First-principles data

With r2SCAN meta-GGA, we obtain for Co2SbAsSe2 (P21) a conduction-band effective mass of 1.71 m0.
With DFT (PBEsol), we obtain for Li2SnGeSe2S2 (No. 8) (remark: doubtful) a conduction-band effective mass of 0.42 m0.
With MS1, we obtain for Li2CdSiS3Te (No. 8) a conduction-band effective mass of 0.27 m0.
With TM, we obtain for HfSi2Ge3N8 (No. 12) a conduction-band effective mass of 0.26 m0.